Computed values

Formula, Functional, Energy from the start [eV]
"Si: the Si(001) surface with 1 As, 1 P, 1 Si and 2 H added, structure b76b90", r2SCAN, -0.96